Compound  System  Functional  Result
polar orthorhombic Hf0.5Zr0.5O2 (space group 29) with cation-site Er at 6.25% and compensating O vacancies on 1.56% of the O sublattice  (001) growth plane, 0% biaxial strain, disorder represented by a single quasi-random Hf15Zr15Er2O63 supercell  r2SCAN+rVV10  average dynamical charge of Er, Born (transverse) 3.92 e; average dynamical charge of Hf, Born (transverse) 5.22 e; average dynamical charge of Zr, Born (transverse) 5.29 e; average dynamical charge of O, Born (transverse) -2.63 e
monoclinic P21/c ZrO2 with 6.25% cation-site Er doping and 1.56% of O sites vacant for charge compensation  in-plane lattice fixed to the polar phase's (001) plane at +2% biaxial strain, most stable orientation of this phase, one Zr30Er2O63 special quasirandom structure  r2SCAN+rVV10  average dynamical charge of Er, Born (transverse) 3.89 e; average dynamical charge of Zr, Born (transverse) 5.26 e; average dynamical charge of O, Born (transverse) -2.63 e